Relaxed structures from a DFT study of Au on C's site in C (Fd-3m)

They can include metastable forms, forms that only their symmetry keeps from distorting, and reference structures, such as a clean host or a free molecule. Many lattices were held, and may come from another functional. Learned potentials proposed many of the starting structures, and made any amorphous part.

A supercell with the defect (1 Au and 215 C atoms, net moment 1 μB), relaxed in HSE06:
216
Lattice="0 0 10.6793 0 -10.6793 0 10.6793 0 0" pbc="T T T"
C 4.218 -6.881 0.232
C 2.018 -4.692 0.241
C 0.44 -10.238 0.444
C 4.008 -10.24 0.442
C 7.574 -10.244 0.444
C 2.228 -8.466 0.446
C 5.829 -8.498 0.44
C 9.341 -8.46 0.444
C 0.43 -6.673 0.446
C 7.571 -6.678 0.442
C 5.799 -4.897 0.445
C 9.339 -4.892 0.442
C 0.403 -3.073 0.441
C 4.003 -3.103 0.447
C 7.569 -3.11 0.444
C 2.222 -1.33 0.442
C 5.79 -1.332 0.444
C 9.335 -1.326 0.444
C 3.115 -9.352 1.335
C 6.696 -9.366 1.332
C 10.213 -9.365 1.337
C 4.947 -7.614 1.312
C 8.455 -7.568 1.335
Au 3.116 -5.794 1.335
C 6.684 -5.785 1.334
C 10.225 -5.784 1.335
C 1.285 -3.956 1.314
C 8.454 -4.001 1.335
C 3.115 -2.217 1.335
C 6.695 -2.204 1.337
C 10.214 -2.204 1.333
C 1.332 -0.445 1.335
C 4.898 -0.445 1.335
C 8.455 -0.445 1.335
C 1.284 -7.612 1.356
C 4.945 -3.957 1.357
C 2.222 -10.239 2.228
C 5.79 -10.238 2.225
C 9.335 -10.244 2.226
C 0.402 -8.497 2.229
C 4.004 -8.466 2.222
C 7.569 -8.46 2.225
C 5.8 -6.674 2.223
C 9.338 -6.677 2.228
C 0.429 -4.895 2.225
C 7.57 -4.892 2.228
C 2.226 -3.102 2.224
C 5.827 -3.073 2.228
C 9.34 -3.109 2.226
C 0.44 -1.331 2.226
C 4.007 -1.33 2.227
C 7.574 -1.326 2.226
C 2.004 -6.886 2.445
C 4.21 -4.691 2.432
C 1.326 -9.362 3.124
C 4.895 -9.347 3.115
C 8.452 -9.349 3.118
C 6.679 -7.566 3.115
C 10.215 -7.574 3.125
C 8.454 -5.785 3.118
C 6.693 -3.995 3.124
C 10.229 -4.003 3.116
C 1.334 -2.222 3.116
C 4.904 -2.207 3.124
C 8.457 -2.221 3.118
C 3.115 -0.445 3.118
C 6.678 -0.443 3.118
C 10.231 -0.448 3.118
C 3.094 -7.612 3.165
C 1.281 -5.803 3.169
C 4.946 -5.764 3.166
C 3.136 -3.956 3.165
C 0.439 -10.243 4.011
C 4.005 -10.238 4.009
C 7.564 -10.234 4.006
C 2.221 -8.497 4.048
C 5.784 -8.454 4.004
C 9.336 -8.461 4.011
C 4.004 -6.673 4.019
C 7.569 -6.676 4.01
C 2.225 -4.895 4.02
C 5.828 -4.891 4.048
C 9.34 -4.894 4.011
C 0.445 -3.115 4.005
C 4.008 -3.073 4.047
C 7.573 -3.109 4.01
C 2.224 -1.331 4.01
C 5.79 -1.327 4.01
C 9.345 -1.335 4.006
C 0.399 -6.678 4.05
C 3.113 -9.365 4.916
C 6.675 -9.345 4.895
C 10.231 -9.348 4.898
C 1.325 -7.574 4.914
C 4.896 -7.566 4.899
C 8.452 -7.568 4.899
C 3.114 -5.784 4.904
C 6.696 -5.783 4.916
C 10.211 -5.786 4.918
C 1.333 -4.003 4.9
C 4.904 -3.995 4.913
C 8.456 -4.001 4.899
C 3.117 -2.204 4.916
C 6.678 -2.222 4.898
C 10.234 -2.225 4.895
C 1.332 -0.448 4.899
C 4.898 -0.443 4.898
C 8.454 -0.445 4.896
C 2.224 -10.244 5.794
C 5.786 -10.234 5.784
C 9.343 -10.236 5.786
C 0.439 -8.46 5.793
C 4.006 -8.46 5.788
C 7.564 -8.457 5.784
C 2.222 -6.677 5.791
C 5.79 -6.675 5.789
C 9.334 -6.676 5.795
C 0.439 -4.894 5.789
C 4.008 -4.892 5.79
C 7.574 -4.894 5.794
C 2.224 -3.109 5.789
C 5.79 -3.109 5.793
C 9.345 -3.113 5.784
C 0.443 -1.335 5.784
C 4.006 -1.326 5.794
C 7.566 -1.334 5.786
C 1.332 -9.349 6.677
C 4.898 -9.349 6.672
C 8.454 -9.346 6.675
C 3.115 -7.568 6.674
C 6.679 -7.568 6.672
C 10.23 -7.568 6.677
C 1.332 -5.785 6.675
C 4.898 -5.785 6.674
C 8.455 -5.785 6.674
C 3.115 -4.002 6.675
C 6.679 -4.002 6.677
C 10.23 -4.001 6.673
C 1.332 -2.221 6.672
C 4.898 -2.221 6.677
C 8.454 -2.223 6.675
C 3.115 -0.445 6.674
C 6.676 -0.445 6.674
C 10.233 -0.445 6.675
C 0.443 -10.234 7.565
C 4.006 -10.244 7.555
C 7.566 -10.236 7.563
C 2.224 -8.46 7.56
C 5.791 -8.461 7.555
C 9.345 -8.457 7.565
C 0.44 -6.675 7.561
C 4.008 -6.678 7.558
C 7.575 -6.676 7.554
C 2.222 -4.892 7.559
C 5.791 -4.894 7.56
C 9.335 -4.894 7.555
C 0.439 -3.109 7.556
C 4.006 -3.11 7.561
C 7.564 -3.113 7.565
C 2.224 -1.326 7.556
C 5.787 -1.336 7.565
C 9.343 -1.334 7.563
C 3.117 -9.366 8.433
C 4.905 -7.574 8.435
C 3.115 -5.785 8.445
C 6.698 -5.787 8.431
C 10.213 -5.783 8.433
C 1.325 -3.996 8.436
C 3.113 -2.205 8.434
C 6.678 -9.348 8.451
C 10.234 -9.345 8.454
C 1.334 -7.566 8.45
C 8.457 -7.568 8.45
C 4.896 -4.004 8.45
C 8.452 -4.001 8.45
C 6.675 -2.225 8.454
C 10.231 -2.222 8.451
C 1.332 -0.443 8.451
C 4.898 -0.448 8.451
C 8.455 -0.445 8.453
C 2.225 -10.238 9.339
C 5.791 -10.243 9.338
C 9.345 -10.234 9.343
C 0.446 -8.454 9.345
C 4.01 -8.497 9.3
C 7.574 -8.461 9.338
C 2.226 -6.674 9.33
C 5.831 -6.678 9.298
C 9.341 -6.675 9.339
C 0.402 -4.891 9.301
C 4.005 -4.897 9.33
C 7.569 -4.894 9.339
C 2.221 -3.073 9.302
C 5.784 -3.116 9.345
C 9.336 -3.109 9.339
C 0.44 -1.327 9.339
C 4.006 -1.332 9.34
C 7.564 -1.336 9.343
C 4.905 -9.363 10.224
C 1.335 -9.347 10.234
C 8.457 -9.349 10.231
C 3.138 -7.614 10.182
C 6.694 -7.574 10.224
C 10.23 -7.566 10.233
C 1.284 -5.764 10.183
C 4.949 -5.807 10.18
C 8.455 -5.785 10.231
C 3.092 -3.957 10.185
C 6.679 -4.004 10.233
C 10.216 -3.995 10.225
C 1.326 -2.207 10.225
C 4.895 -2.222 10.234
C 8.452 -2.221 10.231
C 3.115 -0.445 10.231
C 6.678 -0.448 10.231
C 10.231 -0.443 10.231
